Ga2Mg3Pd3 in Cmcm, (001) facet, slab thickness = 19.6 Å by HSE03 → calculated VBM–CBM gap 0.00 eV
GeS4Se6Sn4 in Cm, ultrathin sheet, 2L by HISS → calculated VBM–CBM gap 1.47 eV
Mo3Ti in Cmmm, (010) facet, slab thickness = 11.2 Å by DFT-LDA → calculated VBM–CBM gap 0.00 eV
Zr2IrP in P21/m by HSE06 hybrid DFT → calculated VBM–CBM gap 0.00 eV
PdNi2Al3 in P4/mmm, (101) surface, 13.8 Å film by HISS → calculated VBM–CBM gap 0.00 eV
Ir2Ti in Cmmm, (010) facet, slab thickness = 11.8 Å by SCAN+rVV10 → calculated VBM–CBM gap 0.00 eV
NiSe4V2 in C2/m, (010) facet, slab thickness = 6.7 Å by HSE06 hybrid DFT → calculated VBM–CBM gap 0.00 eV
HgSTe4Zn4 in Cm by GGA-PBEsol → calculated VBM–CBM gap 0.00 eV
CaAuBi in F-43m, (110) surface, 9.7 Å film by DFT-LDA → calculated VBM–CBM gap 0.00 eV
GeInSbTe4 in R3m, ultrathin sheet, 2L by HSE06 hybrid DFT → calculated VBM–CBM gap 0.35 eV
LiTlSe2 in I-42d, (110) surface, 10.5 Å film by sX-LDA → calculated VBM–CBM gap 1.73 eV
AgGa2S5Sb in P3m1, ultrathin sheet, 1L by r2SCAN+D3(BJ) → calculated VBM–CBM gap 0.00 eV
magnesium metavanadate (MgV2O6) in C2/c by HSE06 hybrid DFT → calculated VBM–CBM gap 4.60 eV
Ca3CuN2O in P4/mmm, (110) surface, 12.3 Å film by HISS → calculated VBM–CBM gap 0.00 eV
silver thioarsenate (Ag3AsS4) in I-42m by GGA-PBEsol → calculated VBM–CBM gap 0.21 eV
HfLa4O12Ti2 in R-3 by DSH → calculated VBM–CBM gap 6.00 eV